Simulation summary

HgZn<sub>2</sub>SeTe<sub>2</sub> (Imm2, No. 44) (+0.5% axial strain in the [010] direction) was studied in r2SCAN, where its atomic volume equals 29 Å3/atom.

Ti<sub>2</sub>Pt<sub>3</sub> intermetallic (C2/m, No. 12) was studied in HSEsol, where its atomic volume equals 15 Å3/atom.